Formula	Symmetry	System	Theory	Remark	Result
interstitial Cl in loosely packed, low-density amorphous InGaZnO₄ (4.75 g/cm³)	-	E_F at the CBM, referenced to ½Cl₂	DD-PBE0	a learned potential made the glass; not checked against measurements	standard deviation of the formation energy over sites, charge state -1 0.41 eV
clean (1̄11) surface of monoclinic HfO₂	-	one impact of a neutral 25 eV Ar atom, incident along the normal, aimed at a point 0.1 Å from the middle of the widest gap between the top atoms, on a line that passes 0.30 Å from O 2.0 Å below the top and 1.78 Å from Hf 1.5 Å below the top, slab at 0 K	r2SCAN molecular dynamics	one trajectory, not a mean	maximum depth d_max of Ar below the topmost host atom (negative above it) 0.98 Å; r_min(projectile–Hf) over the trajectory 1.95 Å; r_min(projectile–O) over the trajectory 1.66 Å; maximum O recoil energy in the slab 3.85 eV; maximum Hf recoil energy in the slab 2.63 eV
diamond cubic Si	Fd-3m	B on Si's site next to interstitial C, charge 0, C2v symmetry	RPBE at r2SCAN's lattice	-	bond length r(B–C) at the defect centre (64-site cell, one-point Brillouin-zone sampling) 1.478 Å
gaseous Rh(EtCp)(CO)2⁺	-	doublet, cation of: dicarbonyl(ethylcyclopentadienyl)rhodium	ωB97X-D3(BJ)	-	zero-point energy 4.319 eV
non-crystalline In–Ga–Zn oxide with [In]:[Ga]:[Zn] = 2:1:1	-	O atom (bonded to 2 In and 1 Ga; 3.26 Å from the defect) at an O vacancy holding one H (charge +1; as H on metal; the missing O was bonded to 3 In and 1 Zn; nearest metals Zn at 1.9 Å, In at 2.1 Å, In at 2.5 Å, In at 2.6 Å and Zn at 3.5 Å)	r2SCAN	not checked against measurements; a learned potential made the glass; without the cell's charged background, about 0.2 eV higher per unit of positive charge; with the core hole its sign may differ	initial-state ΔBE(O 1s) vs. the O mean in the defect-free film -0.14 eV; initial-state oxygen 1s core-electron binding energy minus that of the same atom without the defect 0.06 eV
Al₃Sc	Pm3̄m, No. 221	free-standing (111) slab, 0.94 nm thick,, 4-layer slab at 300 K, current in the [12̄1] direction	r2SCAN	not checked against measurements	ballistic conductance per unit width G/W 6.14 G₀/nm; conductance per unit cross-section in the ballistic limit 0.504 ×10¹⁵ S/m²; ballistic conductance per unit area relative to bulk 0.896; (σ/τ)/(σ/τ)_bulk at equal constant τ 0.435
wurtzite-type GaN with gadolinium substituted on 50% of the cation sites	-	zero stress, one Ga₂₄Gd₂₄N₄₈ special quasirandom structure (SQS)	LDA	not checked against measurements	cell parameter a 3.545 Å; c-axis lattice parameter 5.226 Å
an O vacancy near the interface of SiO2 on Si0.75Ge0.25(001) strained to Si	-	5.6 Å into the amorphous SiO2 from interface 2, at a site bonded to 2 Si	r2SCAN	one site in one model; shallow levels aren't counted	lowest-energy charge state over the entire Si₀.₇₅Ge₀.₂₅ bandgap 0.00 e